Task: estimate the GGA-PBEsol result for hexagonal W3PN2 in P-62c (remark: doubtful: the cell and its end members may not have kept one structure).
Answer: energy of mixing from WN and WP in the P-6m2 structure 270.1 meV/atom